Simulation summary

Formula & Space group & System & Method & Remark & Result \\
\hline
titanium carbide & #225 & vacancy-assisted Fe migration, replacing titanium, with a titanium-site vacancy as its partner & PBEsol on r²SCAN geometries & the same calculation in r2SCAN missed its lab check; an upper bound; a lower path may be missing & activation energy for diffusion with a frozen-in vacancy concentration 5.63 eV \\
polar o-HfO$_{2}$ with 12.5% of the cations replaced by Sc and 3.12% of the O sites left vacant as compensation & - & (001) film, 0% biaxial strain, one Hf$_{28}$Sc$_{4}$O$_{62}$ SQS & r²SCAN+rVV10 & - & volume per cation site 33.08 Å³; ⟨δ$_{polar}$⟩ of the anions from fluorite sites 0.243 Å; σ$_{in}$-plane, mean (+ tensile, − compressive) 0.0 GPa \\
bare Ir(111) & - & C atom (bonded to 2 H, N and C; one of 4 alike) of intact adsorbed Hf(NEtMe)4, coverage 0.63 per nm² & PBEsol ΔSCF on r²SCAN+rVV10 geometries & not checked against measurements; a charge-transfer final state, so the main line may lie higher & core-level C 1s binding-energy shift (relative to C bonded to 2 H, N and C in gaseous Hf(NEtMe)4, after adding the adsorbate-free surface's work function) 0.34 eV \\
adsorbate-free Ag(111) surface & - & ordered monolayer of the carboxylic acid C12H22O2 (R-COOH → RCOO* + ½ H2, R = undec-10-enyl), surface density 5.56 molecules per nm², 2 in each cell & rev-vdW-DF2 & this kind of calculation missed its lab check; such changes were mostly too negative & work function shift ΔΦ on coating 0.03 eV \\
zircon-type hafnium silicate & - & Ag-for-Si substitution & HSE & - & nearest-neighbour Ag–O distance, charge state +1 1.86 Å; magnitude of the Ag displacement from its lattice site for defect charge +1 1.01 Å; nearest-neighbour Ag–O distance, charge state -1 1.85 Å; magnitude of the Ag displacement from its lattice site for defect charge -1 0.59 Å; nearest-neighbour Ag–O distance, charge state -2 1.91 Å; magnitude of the Ag displacement from its lattice site for defect charge -2 0.65 Å \\
amorphous InGaZnO_x (In/Ga/Zn molar ratio 3/2/1) & - & O atom (neighbours Ga at 1.91 Å (which has 4 O), Zn at 2.02 Å (4 O), In at 2.16 Å (6 O), In at 2.37 Å (6 O)), quenched structure 7, no defects, broadening of 1 eV, energy axis shifted so the ZnO peak matches experiment & LAK with a full core hole on r²SCAN geometries & such values missed their lab check; a learned potential made the glass & O K-edge absorption threshold (taken at a cross-section of 0.25 Mb) 532.01 eV; centre of gravity of the oxygen K-edge X-ray absorption spectrum over 528–548 eV 538.43 eV; position of the 1st of 3 absorption peaks at the O K edge 533.7 eV; E$_{peak}$ (O K-edge XAS, 2nd of 3 peaks) 536.5 eV; E$_{peak}$ (O K-edge absorption, peak 3 of 3) 541.9 eV \\
cubic indium oxide & - & complex formed by a Mg-for-In substitution and a Sn-for-In substitution, charge state 0, In site with 6 O neighbours at 2.13–2.23 Å and In site with 6 O neighbours at 2.18 Å & r²SCAN & - & mean Bader charge per atom for 3 O atoms lying 3.6 Å from the defect center -1.31 e; net atomic charge from Bader analysis for one In atom 3.9 Å from the center of the defect 1.93 e; net atomic charge from Bader analysis for one In atom 4.5 Å from the center of the defect 1.92 e \\
Y-doped m-HfO$_{2}$ (P21/c), 6.25 cat% Y, with 1.56% compensating O vacancies & - & in-plane lattice fixed to the polar phase's (001) plane at -3% biaxial strain, most stable orientation of this phase, one Hf$_{30}$Y$_{2}$O$_{63}$ special quasirandom structure & GGA-PBEsol & not checked against measurements & energy difference from the polar Pca2_1 film, E − E$_{film}$(Pca2_1) -36.8 meV per formula unit \\